compound; space group; case; functional; energy of formation [eV]
orthorhombic ZrTi2GeO8; Cmm2; neutral Ti antisite on the Ge site, 48-atom cell, from the pure elements; r2SCAN; -4.94